Computed values

monoclinic Pb$_2$CdSnSe$_2$S$_2$ (Pm) / SOGGA11 / volume: 25.0 Å³/atom
tetragonal intermetallic V$_3$Re$_5$ (P4/mmm) / PET-OMat-S (machine-learned potential) / volume: 14.3 Å³/atom
cubic intermetallic Ba$_4$Pd (Pm-3m) / DFT-r2SCAN / volume: 53.4 Å³/atom
trigonal intermetallic CdBi$_2$ (P-3m1) / DFT-HSE06 / volume: 31.3 Å³/atom
rhombohedral AlTiO3 (#148) / DFT-r2SCAN / volume: 9.5 Å³/atom
Hf3Mn2Ag (P4/mmm) / SevenNet-l3i5 (machine-learned potential) / volume: 17.2 Å³/atom
orthorhombic LiMoPO (Pmma), under biaxial strain of -2.4% in the (100) plane / OFR2 / volume: 13.6 Å³/atom
Co3Ni (P-6m2), +1% biaxial strain in the (0001) plane / DFT (LDA) / volume: 10.2 Å³/atom